- Ge2H12B2N2 (P21/c): BEEF-vdW V/N 11.4 A^3/atom
- Cu2C2N2SeO (P3m1): r2SCAN meta-GGA calculated density 3.331 g/cm³, mean NN distance 1.431 Å, cell parameter a 3.811 Å, c lattice constant 21.73 Å, mean first-shell distance ⟨R⟩ for the O site 1.255 Å
- C4H6N6S3 (C2/c): r2SCAN+rVV10 harmonic average of the effective mass of holes over crystal directions 1.942 m_0
- V3Cr5 (P4/mmm), (110) biaxial strain, ε = +1%: r2SCAN meta-GGA strain perpendicular to the (110) plane -0.969 %